DFT results

DFT (r2SCAN) run on GaCrRhO6 (P42nm) finished: bulk modulus K = 232 GPa